Calculated properties

Crystal; Space group; Case; Method; Substitution energy [eV]
Nb3SnS6; P6_322, hexagonal; tantalum-on-niobium substitution (site 2 of 2), 1 in 12; DFT-PBEsol; 0.1